transition-state theory on optB88-vdW//r2SCAN+rVV10 predicts that the reaction Ru(tmm)(CO)3 → Ru(tmm)(CO)2* + CO (Ru(tmm)(CO)3 = tricarbonyl(trimethylenemethane)ruthenium) at a full inhibitor layer of (dimethylamino)trimethylsilane (bound by SiMe3(NMe2) + H* → SiC3H9* + C2H7N; 3.1 per nm²), less one molecule per cell, on hydroxylated m-HfO2(-111) (2.3 terminal OH/nm², 2.3 bridging OH/nm²) (1.31 nm² cell, gas at 10 Pa) (remark: not checked against measurements; the reference layer relaxed to a lower form; with estimated vibrations) has a base-10 logarithm of the unimolecular rate constant from the adsorbed state in s⁻¹ at 250 °C of -8.9.

transition-state theory on optB88-vdW//r2SCAN+rVV10 gives the reaction Mo(CO)6 → Mo(CO)5* + CO* at a full inhibitor layer of butylphosphonic acid (bound by BuPO3H2 → PC4H10O3* + ½ H2; 5.6 per nm²) on clean TiN(100) (1.78 nm² cell, gas at 10 Pa) (remark: not checked against measurements; a surface atom is drawn up, over an unknown barrier; from a constrained structure, not a true saddle; its electronic state is in doubt; with estimated vibrations) a base-10 logarithm of the unimolecular rate constant from the adsorbed state in s⁻¹ at 250 °C of -74.1.

transition-state theory on rev-vdW-DF2//r2SCAN+rVV10 predicts that the reaction Ru(EtCp)2 → Ru(EtCp)* + EtCp* (Ru(EtCp)2 = bis(ethylcyclopentadienyl)ruthenium) at a full inhibitor layer of octylphosphonic acid (bound by OctPO3H2 → PC8H18O3* + ½ H2; 5.4 per nm²), less one molecule per cell, on clean Cu(111) (1.48 nm² cell, gas at 10 Pa) (remark: not checked against measurements; a surface atom is drawn up, over an unknown barrier; an inhibitor lifts off the surface, over an unknown barrier; from a constrained structure, not a true saddle; includes a rearrangement of the surface; the inhibitors move aside, over an unknown barrier; the reference layer relaxed to a lower form; with estimated vibrations) has a base-10 logarithm of the unimolecular rate constant from the adsorbed state in s⁻¹ at 250 °C of -30.3.

transition-state theory on rev-vdW-DF2//r2SCAN+rVV10 gives the reaction Ru(EtCp)2 → Ru(EtCp)* + EtCp* (Ru(EtCp)2 = bis(ethylcyclopentadienyl)ruthenium) at a full inhibitor layer of butanethiol (bound by BuSH → C4H9S* + ½ H2; 6.1 per nm²), less one molecule per cell, on clean W(110) (1.48 nm² cell, gas at 10 Pa) (remark: not checked against measurements; a structure isn't fully relaxed; from a constrained structure, not a true saddle; the reference layer relaxed to a lower form; with estimated vibrations) a base-10 logarithm of the unimolecular rate constant from the adsorbed state in s⁻¹ at 250 °C of -34.0.

transition-state theory on optB88-vdW//r2SCAN+rVV10 predicts that the reaction O-H* + Ru(PhEt)(Et-chd) → O-Ru(Et-chd)(PhEt·H)* (Ru(PhEt)(Et-chd) = (1-ethyl-1,4-cyclohexadiene)(ethylbenzene)ruthenium) on a-WO3 with 4.1 OH/nm² (W native oxide model) (1.46 nm² cell, gas at 10 Pa) (remark: r2SCAN+rVV10 missed its lab check on sticking probabilities; a lower path may exist; an electron probably moves on adsorption; crowded by its periodic images; one patch of a glass that a learned potential made; the adsorbed molecule is an ion; with estimated vibrations) has a base-10 logarithm of the unimolecular rate constant from the adsorbed state in s⁻¹ at 250 °C of 4.8.

transition-state theory on HSE06-D3(BJ)//r2SCAN+rVV10 gives the reaction O-H* + Ru(EtCp)2 → O-Ru(EtCp)* + EtCpH (Ru(EtCp)2 = bis(ethylcyclopentadienyl)ruthenium) at a full inhibitor layer of aniline (bound by aniline + OH* → C6H6N* + H2O; 4.9 per nm²) on OH-terminated wurtzite ZnO(0001) with a bridging hydroxyl density of 5.6 nm⁻² (1.44 nm² cell, gas at 10 Pa) (remark: not checked against measurements; from a constrained structure, not a true saddle; its electronic state is in doubt; the polar slab has an unscreened field; with estimated vibrations) a base-10 logarithm of the unimolecular rate constant from the adsorbed state in s⁻¹ at 250 °C of -90.5.

transition-state theory on rev-vdW-DF2//r2SCAN+rVV10 gives the reaction Ru(tmm)(CO)3 → C7H5O3Ru* + H* (by C-H scission; Ru(tmm)(CO)3 = tricarbonyl(trimethylenemethane)ruthenium) at a full inhibitor layer of trimethoxy(propyl)silane (bound by Si(nPr)(OMe)3 → SiC6H15O3* + ½ H2; 1.4 per nm²) on clean Co(0001) (1.47 nm² cell, gas at 10 Pa) (remark: not checked against measurements; from a constrained structure, not a true saddle; the inhibitors move aside, over an unknown barrier; the rate leaves out the wait in a deeper state, so may be far too fast; the top may be a constrained point on the way into the layer; with estimated vibrations) a base-10 logarithm of the unimolecular rate constant from the adsorbed state in s⁻¹ at 250 °C of 7.3.

transition-state theory on optB88-vdW//r2SCAN+rVV10 predicts that the reaction SiMe2(NMe2)2 → C6H17N2Si* + H* (by C-H scission, with the H going to the surface's N; SiMe2(NMe2)2 = bis(dimethylamino)dimethylsilane) on bare cubic TaN(100), distorted (1.54 nm² cell, gas at 10 Pa) (remark: r2SCAN+rVV10 missed its lab check on sticking probabilities; a structure isn't fully relaxed; its electronic state is in doubt; the ideal slab's distortion is peculiar to this cell; with estimated vibrations) has a base-10 logarithm of the unimolecular rate constant from the adsorbed state in s⁻¹ at 250 °C of 5.0.

transition-state theory on optB88-vdW//r2SCAN+rVV10 predicts that the reaction [C5H5N]* + Ru(tmm)(CO)3 → [C5H5N]Ru(tmm)(CO)2* + CO (Ru(tmm)(CO)3 = tricarbonyl(trimethylenemethane)ruthenium) at a full inhibitor layer of pyridine (bound by pyridine → C5H4N* + H*; 2.0 per nm²), less one molecule per cell, on amorphous MoO3 slab with a surface OH density of 4.1 per nm², modeling the native oxide on molybdenum (1.46 nm² cell, gas at 10 Pa) (remark: not checked against measurements; a structure isn't fully relaxed; from a constrained structure, not a true saddle; one patch of a glass that a learned potential made; with estimated vibrations) has a base-10 logarithm of the unimolecular rate constant from the adsorbed state in s⁻¹ at 250 °C of -10.0.

transition-state theory on rev-vdW-DF2//r2SCAN+rVV10 predicts that the reaction [C6H17N2Si]* + TiCl4 → Cl* + [C6H17N2Si]TiCl3* at a full inhibitor layer of bis(dimethylamino)dimethylsilane (bound by SiMe2(NMe2)2 → SiC6H17N2* + ½ H2; 1.9 per nm²) on bare Ru(0001) (1.57 nm² cell, gas at 10 Pa) (remark: not checked against measurements; from a constrained structure, not a true saddle; the adsorbed precursor is ionized, so this holds only at about one per cell; with estimated vibrations) has a base-10 logarithm of the unimolecular rate constant from the adsorbed state in s⁻¹ at 250 °C of 7.2.

transition-state theory on rev-vdW-DF2//r2SCAN+rVV10 predicts that the reaction MoOF3* + H2 → MoHF3(OH)* on hydroxylated monoclinic ZrO2(-111), with 4.5 bridging OH per nm², carrying the product of O-H* + MoOF4 → O-MoOF3* + HF (1.33 nm² cell, gas at 10 Pa) (remark: not checked against measurements; includes a rearrangement of the surface; with estimated vibrations) has a base-10 logarithm of the unimolecular rate constant from the adsorbed state in s⁻¹ at 250 °C of -1.6.

transition-state theory on ωB97M-V//r2SCAN+rVV10 predicts that the reaction Mo(CO)3(cht·H)* + H2 → MoH(CO)3(cht·H)* + H* (with that H on an atom that held the fragment) on methylated amorphous SiO2 (a model of SiOCH), with 2.8 Si-CH3 and 1.4 OH per nm², carrying the product of O-H* + Mo(cht)(CO)3 → O-Mo(CO)3(cht·H)* (1.45 nm² cell, gas at 10 Pa) (remark: not checked against measurements; a higher saddle may lie on the way; one patch of a glass that a learned potential made; the precursor's own reaction is doubtful; the slab may have a lower form; with estimated vibrations) has a base-10 logarithm of the unimolecular rate constant from the adsorbed state in s⁻¹ at 250 °C of -2.1.

transition-state theory on rev-vdW-DF2//r2SCAN+rVV10 predicts that the reaction MoO2Cl2 → MoO2Cl* + Cl* at a full inhibitor layer of (dimethylamino)trimethylsilane (bound by SiMe3(NMe2) → SiC5H14N* + ½ H2; 2.0 per nm²), less one molecule per cell, on bare tetragonal W2N(001), β-Mo2N-type (1.46 nm² cell, gas at 10 Pa) (remark: not checked against measurements; its electronic state is in doubt; the slab has a lower form; with estimated vibrations) has a base-10 logarithm of the unimolecular rate constant from the adsorbed state in s⁻¹ at 400 °C of 7.0.

transition-state theory on rev-vdW-DF2//r2SCAN+rVV10 predicts that the reaction Si3H8 → SiH(SiH3)2* + H* on Si0.5Ge0.5(100)-(2×1), with one Cl on each dimer atom (1.22 nm² cell, gas at 10 Pa) (remark: this method missed its lab check on sticking probabilities; one random arrangement of the alloy; with estimated vibrations) has a base-10 logarithm of the unimolecular rate constant from the adsorbed state in s⁻¹ at 250 °C of -3.7.

transition-state theory on optB88-vdW//r2SCAN+rVV10 gives the reaction [C2H6N]* + Ru(tmm)(CO)3 → [C2H6N]Ru(tmm)(CO)2* + CO (Ru(tmm)(CO)3 = tricarbonyl(trimethylenemethane)ruthenium) at a full inhibitor layer of bis(dimethylamino)dimethylsilane (bound by SiMe2(NMe2)2 → SiC4H12N* + C2H6N*; 1.3 per nm²) on bare TiSi2 (C54) (001) (1.57 nm² cell, gas at 10 Pa) (remark: not checked against measurements; a higher saddle may lie on the way; from a constrained structure, not a true saddle; the constraint may raise the top; the slab has a lower form; the true top may be higher; with estimated vibrations) a base-10 logarithm of the unimolecular rate constant from the adsorbed state in s⁻¹ at 250 °C of -23.9.

transition-state theory on ωB97M-V//r2SCAN+rVV10 predicts that the reaction O-H* + Hf(NMe2)4 → O-Hf(NMe2)3* + HNMe2 (Hf(NMe2)4 = tetrakis(dimethylamido)hafnium) at a full inhibitor layer of (dimethylamino)trimethylsilane (bound by SiMe3(NMe2) + H* → SiC3H9* + C2H7N; 2.5 per nm²) on a-Si2N2O with mixed termination (1.7 NH2 + 3.4 OH + 3.4 NH per nm²) (1.18 nm² cell, gas at 10 Pa) (remark: not checked against measurements; from a constrained structure, not a true saddle; its edge-sharing tetrahedra may be unusually reactive; one patch of a glass that a learned potential made; the slab has a lower form; with estimated vibrations) has a base-10 logarithm of the unimolecular rate constant from the adsorbed state in s⁻¹ at 250 °C of -30.1.

transition-state theory on rev-vdW-DF2//r2SCAN+rVV10 predicts that the reaction MoO2Cl2 → MoO2Cl* + Cl* on (2×1)-O/Mo(110) with 1/2 ML of O at 3-fold sites (1.12 nm² cell, gas at 10 Pa) (remark: this method missed its lab check on sticking probabilities; a bond of the adsorbed molecule is much longer than in the gas; a lower path may exist; its electronic state is in doubt; other bonds change too; the path was followed in a higher electronic state) has a base-10 logarithm of the unimolecular rate constant from the adsorbed state in s⁻¹ at 250 °C of 9.1.

transition-state theory on ωB97M-V//r2SCAN+rVV10 predicts that the reaction Ru(tmm)(CO)3 → Ru(tmm)(CO)2* + CO (Ru(tmm)(CO)3 = tricarbonyl(trimethylenemethane)ruthenium) at a full inhibitor layer of octylphosphonic acid (bound by OctPO3H2 + NH2* → PC8H18O3* + NH3; 4.3 per nm²), less one molecule per cell, on non-crystalline Si3N4 with 4.3 surface NH2 and 4.3 surface NH per square nanometer (1.16 nm² cell, gas at 10 Pa) (remark: not checked against measurements; a lower path may exist; a structure isn't fully relaxed; energies may be too low, as the slab itself rearranged; from a constrained structure, not a true saddle; its edge-sharing tetrahedra may be unusually reactive; one patch of a glass that a learned potential made; the reference layer relaxed to a lower form; the slab has a lower form; with estimated vibrations) has a base-10 logarithm of the unimolecular rate constant from the adsorbed state in s⁻¹ at 250 °C of -49.6.

transition-state theory on ωB97M-V//r2SCAN+rVV10 gives the reaction MoOCl3* + H2 → MoHCl3(OH)* on amorphous Ta2O5 with 4.7 OH per square nanometre, following O-H* + MoOCl4 → O-MoOCl3* + HCl (1.27 nm² cell, gas at 10 Pa) (remark: not checked against measurements; one patch of a glass that a learned potential made; the precursor's own reaction is doubtful; the slab has a lower form; with estimated vibrations) a base-10 logarithm of the unimolecular rate constant from the adsorbed state in s⁻¹ at 250 °C of -9.6.

transition-state theory on ωB97M-V//r2SCAN+rVV10 gives the reaction O-[C3H9Si]* + InCp → O-In* + [C3H9Si]C5H5 (InCp = (cyclopentadienyl)indium) at a full inhibitor layer of (dimethylamino)trimethylsilane (bound by SiMe3(NMe2) + H* → SiC3H9* + C2H7N; 2.7 per nm²), less one molecule per cell, on non-crystalline Al2O3 with 7.2 surface OH groups per square nanometer (1.11 nm² cell, gas at 10 Pa) (remark: not checked against measurements; one patch of a glass that a learned potential made; the slab has a lower form; with estimated vibrations) a base-10 logarithm of the unimolecular rate constant from the adsorbed state in s⁻¹ at 250 °C of -11.4.

transition-state theory on optB88-vdW//r2SCAN+rVV10 predicts that the reaction Ru(tmm)(CO)3 → Ru(tmm)(CO)2* + CO (Ru(tmm)(CO)3 = tricarbonyl(trimethylenemethane)ruthenium) at a full inhibitor layer of acetic acid (bound by AcOH + OH* → C2H3O2* + H2O; 3.8 per nm²), less one molecule per cell, on Ru(0001) surface covered by disordered RuO2 with 3.8 OH/nm² (Ru native-oxide model) (1.57 nm² cell, gas at 10 Pa) (remark: not checked against measurements; from a constrained structure, not a true saddle; its electronic state is in doubt; one patch of a glass that a learned potential made; the reference layer relaxed to a lower form; the true top may be higher; with estimated vibrations) has a base-10 logarithm of the unimolecular rate constant from the adsorbed state in s⁻¹ at 250 °C of -0.8.

transition-state theory on rev-vdW-DF2//r2SCAN+rVV10 predicts that the reaction O-[C3H9Si]* + MoCl5 → O-MoCl4* + [C3H9Si]Cl at a full inhibitor layer of (dimethylamino)trimethylsilane (bound by SiMe3(NMe2) + H* → SiC3H9* + C2H7N; 2.3 per nm²), less one molecule per cell, on hydroxylated rutile SnO2(110) (4.7 terminal and 4.7 bridging OH per nm²) (1.29 nm² cell, gas at 10 Pa) (remark: not checked against measurements; a higher saddle may lie on the way; an unconfirmed saddle; sensitive to the slab's thickness; with estimated vibrations) has a base-10 logarithm of the unimolecular rate constant from the adsorbed state in s⁻¹ at 400 °C of -14.5.

transition-state theory on rev-vdW-DF2//r2SCAN+rVV10 predicts that the reaction Ru(tmm)(CO)3 → Ru(tmm)(CO)2* + CO (Ru(tmm)(CO)3 = tricarbonyl(trimethylenemethane)ruthenium) at a full inhibitor layer of (dimethylamino)trimethylsilane (bound by SiMe3(NMe2) + H* → SiC3H9* + C2H7N; 2.8 per nm²), less one molecule per cell, on wurtzite-type CoO(0001) surface with a bridging OH coverage of 5.7 nm⁻² (model of the native oxide of Co) (1.40 nm² cell, gas at 10 Pa) (remark: not checked against measurements; this method nearly closes the oxide's gap; with estimated vibrations) has a base-10 logarithm of the unimolecular rate constant from the adsorbed state in s⁻¹ at 250 °C of -4.1.

transition-state theory on ωB97M-V//r2SCAN+rVV10 gives the reaction O-H* + HfCp(NMe2)3 → O-Hf(NMe2)3* + CpH (HfCp(NMe2)3 = (cyclopentadienyl)tris(dimethylamido)hafnium) on (0001)-oriented 4H-SiC whose topmost Si atoms each carry one OH (0.98 nm² cell, gas at 10 Pa) (remark: r2SCAN+rVV10 missed its lab check on sticking probabilities; on the hexagonally stacked one of this polytype's two terraces; the saddle may be that of another motion; with estimated vibrations) a base-10 logarithm of the unimolecular rate constant from the adsorbed state in s⁻¹ at 250 °C of -8.8.

transition-state theory on rev-vdW-DF2//r2SCAN+rVV10 gives the reaction Si-H* + Hf(MeCp)2Me(OMe) → Si-Hf(MeCp)2Me* + MeOH (Hf(MeCp)2Me(OMe) = methoxo(methyl)bis(methylcyclopentadienyl)hafnium) on H-passivated Si(110) with a single H bonded to every outermost Si atom (1.25 nm² cell, gas at 10 Pa) (remark: this method missed its lab check on sticking probabilities; a lower path may exist; the saddle may be that of another motion; with estimated vibrations) a base-10 logarithm of the unimolecular rate constant from the adsorbed state in s⁻¹ at 250 °C of -10.0.